{"compound": "HfZrO₄", "space_group": "Pc", "system": "Ga atom occupying a Hf lattice site adjacent to a missing O atom (GaHf–VO), on the O site with 2 Hf + 1 Zr neighbours at a mean 2.11 Å, net spin 0 μB at charge +1 and 1 μB at charge 0, in a metastable form at charge +1", "method": "hybrid DFT (HSE06)", "remark": "one charge is never the lowest (negative U)", "generalised configuration coordinate offset ΔQ between the +1 and 0 charge states [amu^½ Å]": 3.71, "maximum atomic displacement between charge states +1 and 0 [Å]": 0.30}
{"compound": "rutile GeO₂", "space_group": "P4₂/mnm", "system": "Hg atom occupying a Ge lattice site (HgGe), net spin 2 μB at charge 0 and 1 μB at charge -1", "method": "HISS", "generalised configuration coordinate offset ΔQ between the 0 and -1 charge states [amu^½ Å]": 1.10, "maximum atomic displacement between charge states 0 and -1 [Å]": 0.11}
{"compound": "monoclinic HfO₂", "space_group": "P2₁/c", "system": "Si atom occupying a Hf lattice site adjacent to a missing O atom (SiHf–VO), on the O site with 3 Hf neighbours at a mean 2.08 Å, net spin 0 μB at charge -2 and 1 μB at charge -3, in a metastable form at charge -3", "method": "DFT (r2SCAN)", "remark": "it has rearranged away from the named sites; one charge is never the lowest (negative U)", "generalised configuration coordinate offset ΔQ between the -2 and -3 charge states [amu^½ Å]": 4.26, "maximum atomic displacement between charge states -2 and -3 [Å]": 0.32}
{"compound": "rutile TiO2", "space_group": "P42/mnm", "system": "Mn on Ti's site, net spin 4 μB at charge +1 and 3 μB at charge 0", "method": "hybrid DFT (HSE06)", "remark": "the same atoms are lower as another defect; depends on the cell's size", "generalised configuration coordinate offset ΔQ between the +1 and 0 charge states [amu^½ Å]": 3.65, "maximum atomic displacement between charge states +1 and 0 [Å]": 0.25}
{"compound": "beta-Si₃N₄", "system": "C atom occupying a N lattice site adjacent to a missing N atom (CN–VN), on the N site with 3 Si neighbours at a mean 1.73 Å and the N site with 3 Si neighbours at a mean 1.74 Å, net spin 0 μB at charge +2 and 1 μB at charge +1, in a metastable form at charge +1", "method": "HISS", "remark": "one charge is never the lowest (negative U)", "generalised configuration coordinate offset ΔQ between the +2 and +1 charge states [amu^½ Å]": 3.78, "maximum atomic displacement between charge states +2 and +1 [Å]": 0.53}
{"compound": "β-Ga₂O₃", "system": "N atom occupying an O lattice site adjacent to a missing Ga atom (NO–VGa), on the Ga site with 4 O neighbours at a mean 1.84 Å and the O site with 3 Ga neighbours at a mean 1.87 Å, net spin 1 μB at charge -1 and 0 μB at charge -2, in a metastable form at charge -2", "method": "DD-r²SCAN", "remark": "one charge is never the lowest (negative U)", "generalised configuration coordinate offset ΔQ between the -1 and -2 charge states [amu^½ Å]": 5.12, "maximum atomic displacement between charge states -1 and -2 [Å]": 0.53}
{"compound": "GaAs", "system": "Ga-on-As antisite defect adjacent to an interstitial H atom (Ga(As)–Hᵢ), net spin 1 μB at charge 0 and 0 μB at charge -1", "method": "DD-r²SCAN", "generalised configuration coordinate offset ΔQ between the 0 and -1 charge states [amu^½ Å]": 2.25, "maximum atomic displacement between charge states 0 and -1 [Å]": 0.11}
{"compound": "c-In₂O₃", "system": "Os atom occupying an In lattice site (OsIn), on the In site with 6 O neighbours at a mean 2.18 Å, net spin 3 μB at charge +2 and 2 μB at charge +1", "method": "hybrid DFT (HSE06)", "generalised configuration coordinate offset ΔQ between the +2 and +1 charge states [amu^½ Å]": 1.55, "maximum atomic displacement between charge states +2 and +1 [Å]": 0.10}
{"compound": "wurtzite GaN", "space_group": "P63mc", "system": "P on N's site next to a vacancy of N, net spin 1 μB at charge 0 and 0 μB at charge -1", "method": "DFT (r2SCAN)", "generalised configuration coordinate offset ΔQ between the 0 and -1 charge states [amu^½ Å]": 2.55, "maximum atomic displacement between charge states 0 and -1 [Å]": 0.16}
{"compound": "InGaZnO₄", "space_group": "P2/m", "system": "Sn atom occupying a Ga lattice site adjacent to a missing Zn atom (SnGa–VZn), with its cations ordered, net spin 1 μB at charge 0 and 0 μB at charge -1", "method": "hybrid DFT (HSE06)", "remark": "one charge is never the lowest (negative U)", "generalised configuration coordinate offset ΔQ between the 0 and -1 charge states [amu^½ Å]": 2.62, "maximum atomic displacement between charge states 0 and -1 [Å]": 0.12}
{"compound": "H interstitial near the SiO₂–Si(110) interface", "system": "1.3 Å into the amorphous SiO2 from interface 1, bonded to 2 Si at charge +1, bonded to 1 Si at charge -1", "method": "hybrid DFT (HSE06)", "remark": "one site in one model; its rebonding leaves an atom further out short of a bond; its depth differs with its charge; this method missed its lab check; includes rebonding", "mass-weighted structural difference between the equilibrium geometries in charge states +1 and -1 [amu^½ Å]": 7.0}
{"compound": "alpha-quartz SiO₂", "system": "C atom occupying an O lattice site adjacent to a missing O atom (CO–VO), net spin 2 μB at charge 0 and 1 μB at charge -1", "method": "DFT (r2SCAN)", "remark": "the spin is unsure", "generalised configuration coordinate offset ΔQ between the 0 and -1 charge states [amu^½ Å]": 1.53, "maximum atomic displacement between charge states 0 and -1 [Å]": 0.11}
{"compound": "zinc-blende SiC", "system": "Ag atom occupying a Si lattice site (AgSi), net spin 2 μB at charge -1 and 1 μB at charge -2", "method": "hybrid DFT (HSE06)", "remark": "the spin is unsure", "generalised configuration coordinate offset ΔQ between the -1 and -2 charge states [amu^½ Å]": 0.72, "maximum atomic displacement between charge states -1 and -2 [Å]": 0.04}
{"compound": "Si", "system": "substitutional Sb atom adjacent to an interstitial F atom (Sb(Si)–Fᵢ), net spin 0 μB at charge +2 and 1 μB at charge +1", "method": "DD-r²SCAN", "remark": "one charge is never the lowest (negative U); the pair isn't bound at some charges", "generalised configuration coordinate offset ΔQ between the +2 and +1 charge states [amu^½ Å]": 1.77, "maximum atomic displacement between charge states +2 and +1 [Å]": 0.23}
{"compound": "monoclinic ZrO₂", "system": "Mn atom occupying a Zr lattice site (MnZr), net spin 1 μB at charge +2 and 2 μB at charge +1", "method": "hybrid DFT (HSE06)", "remark": "the spin is unsure; may be a broken-symmetry spin state", "generalised configuration coordinate offset ΔQ between the +2 and +1 charge states [amu^½ Å]": 2.36, "maximum atomic displacement between charge states +2 and +1 [Å]": 0.26}
{"compound": "Ga vacancy near the interface of coherently strained Al₀.₂₅Ga₀.₇₅N on GaN(0001)", "system": "4.2 Å into the Al0.25Ga0.75N from interface 1, the Ga face, (0001), of GaN against Al0.25Ga0.75N, at a site bonded to 4 N", "method": "hybrid DFT (HSE06)", "remark": "one site in one model; the defect moves or rebonds away from this site; not converged with the cell's size; this method missed its lab check; includes rebonding", "mass-weighted structural difference between the equilibrium geometries in charge states +3 and 0 [amu^½ Å]": 11.6}
{"compound": "cubic Y2O3", "space_group": "Ia-3", "system": "Sb on Y's site, on the Y site with 6 O neighbours at a mean 2.28 Å, net spin 1 μB at charge -1 and 0 μB at charge -2", "method": "DD-r²SCAN", "remark": "one charge is never the lowest (negative U)", "generalised configuration coordinate offset ΔQ between the -1 and -2 charge states [amu^½ Å]": 3.28, "maximum atomic displacement between charge states -1 and -2 [Å]": 0.24}
{"compound": "AlN", "system": "B atom occupying an Al lattice site adjacent to a missing N atom (BAl–VN), net spin 0 μB at charge +1 and 1 μB at charge 0", "method": "hybrid DFT (HSE06)", "generalised configuration coordinate offset ΔQ between the +1 and 0 charge states [amu^½ Å]": 1.06, "maximum atomic displacement between charge states +1 and 0 [Å]": 0.21}
{"compound": "interstitial O near the a-HfO₂/a-In₂O₃ interface", "system": "0.0 Å into the amorphous HfO2 from interface 1, bonded to 1 Hf + 2 O at charge +2, bonded to 2 Hf + 1 In at charge -2", "method": "hybrid DFT (HSE06)", "remark": "one site in one model; one charge is only metastable; not converged with the cell's size; this method missed its lab check; includes rebonding", "mass-weighted structural difference between the equilibrium geometries in charge states 0 and -1 [amu^½ Å]": 19.4}
{"compound": "gallium substituting for hafnium near the interface of amorphous HfO₂ on amorphous InGaZn₄O₇", "system": "1.2 Å into the amorphous HfO2 from interface 2, at a site bonded to 6 O", "method": "hybrid DFT (HSE06)", "remark": "one site in one model; involves a charge at which the stack's own anions bond to each other; not converged with the cell's size; this method missed its lab check; includes rebonding", "mass-weighted structural difference between the equilibrium geometries in charge states +1 and -1 [amu^½ Å]": 16.5}
{"compound": "zinc-blende SiGe", "space_group": "F4̄3m", "system": "Cu atom occupying a Si lattice site (CuSi), an ordered alloy, net spin 1 μB at charge -2 and 0 μB at charge -3", "method": "hybrid DFT (HSE06)", "generalised configuration coordinate offset ΔQ between the -2 and -3 charge states [amu^½ Å]": 2.15, "maximum atomic displacement between charge states -2 and -3 [Å]": 0.09}
{"compound": "InP", "system": "In-on-P antisite defect (InP), net spin 3 μB at charge +1 and 2 μB at charge 0", "method": "HISS", "generalised configuration coordinate offset ΔQ between the +1 and 0 charge states [amu^½ Å]": 3.06, "maximum atomic displacement between charge states +1 and 0 [Å]": 0.12}
{"compound": "interstitial H near the interface of Al2O3 on cation-terminated In0.5Ga0.5As(001)", "system": "0.1 Å into the amorphous Al2O3 from interface 1, the upper cation-terminated (001) face of In0.5Ga0.5As against Al2O3, bonded to 1 O at charge +1, bonded to 1 O at charge -1", "method": "hybrid DFT (HSE06)", "remark": "one site in one model; one charge is only metastable; the H stays a proton, with its electrons on the stack's own atoms; its depth differs with its charge; this method missed its lab check; includes rebonding", "mass-weighted structural difference between the equilibrium geometries in charge states +1 and -1 [amu^½ Å]": 18.0}
{"compound": "ZnTe", "system": "Ge atom occupying a Zn lattice site (GeZn), net spin 1 μB at charge +1 and 0 μB at charge 0", "method": "HISS", "generalised configuration coordinate offset ΔQ between the +1 and 0 charge states [amu^½ Å]": 3.18, "maximum atomic displacement between charge states +1 and 0 [Å]": 0.12}
{"compound": "α-Al2O3", "space_group": "R-3c", "system": "Mo on Al's site, net spin 3 μB at charge 0 and 2 μB at charge -1", "method": "HISS", "generalised configuration coordinate offset ΔQ between the 0 and -1 charge states [amu^½ Å]": 1.21, "maximum atomic displacement between charge states 0 and -1 [Å]": 0.09}
{"compound": "C on Hf's site near the interface of monoclinic HfO2(001) on amorphous SiO2", "system": "0.4 Å into the monoclinic HfO2 from interface 2, at a site bonded to 7 O", "method": "hybrid DFT (HSE06)", "remark": "one site in one model; includes a wider rearrangement of the stack; its depth differs with its charge; this method missed its lab check; includes rebonding", "mass-weighted structural difference between the equilibrium geometries in charge states 0 and -2 [amu^½ Å]": 12.2}
{"compound": "ZnO", "system": "In atom occupying a Zn lattice site adjacent to a missing O atom (InZn–VO), net spin 0 μB at charge +3 and 1 μB at charge +2, in a metastable form at charge +3", "method": "DD-r²SCAN", "remark": "one charge is never the lowest (negative U); the pair isn't bound at some charges", "generalised configuration coordinate offset ΔQ between the +3 and +2 charge states [amu^½ Å]": 8.32, "maximum atomic displacement between charge states +3 and +2 [Å]": 0.70}
{"compound": "ZrSiO4", "space_group": "I41/amd", "system": "Y on Zr's site, net spin 1 μB at charge 0 and 0 μB at charge -1", "method": "hybrid DFT (HSE06)", "remark": "depends on the cell's size", "generalised configuration coordinate offset ΔQ between the 0 and -1 charge states [amu^½ Å]": 2.96, "maximum atomic displacement between charge states 0 and -1 [Å]": 0.40}
{"compound": "Ge", "system": "substitutional Al atom adjacent to a substitutional In atom (AlGe–InGe), net spin 1 μB at charge -1 and 0 μB at charge -2", "method": "DFT (r2SCAN)", "remark": "the pair isn't bound at some charges", "generalised configuration coordinate offset ΔQ between the -1 and -2 charge states [amu^½ Å]": 2.06, "maximum atomic displacement between charge states -1 and -2 [Å]": 0.09}
{"compound": "cubic diamond (C)", "system": "substitutional In atom (InC), net spin 2 μB at charge +1 and 1 μB at charge 0", "method": "HISS", "generalised configuration coordinate offset ΔQ between the +1 and 0 charge states [amu^½ Å]": 0.58, "maximum atomic displacement between charge states +1 and 0 [Å]": 0.04}
{"compound": "interstitial hydrogen near the interface between amorphous Al₂O₃ and bixbyite In₂O₃(001)", "system": "4.9 Å into the amorphous Al2O3 from interface 2, bonded to 1 O at charge +1, bonded to 2 Al at charge -1", "method": "hybrid DFT (HSE06)", "remark": "one site in one model; one charge is only metastable; this method missed its lab check; includes rebonding", "mass-weighted structural difference between the equilibrium geometries in charge states +1 and 0 [amu^½ Å]": 10.2}